Computed values

monoclinic Ti5TaC5 [C2/m, no. 12], element: H by the filling of voids (a learned potential's choice of filling) → incorporated H content x (atoms/f.u.) 1
monoclinic Mg2Si2As3P [C2, no. 5], element: H by the filling of voids (r2SCAN) → incorporated H content x (atoms/f.u.) 2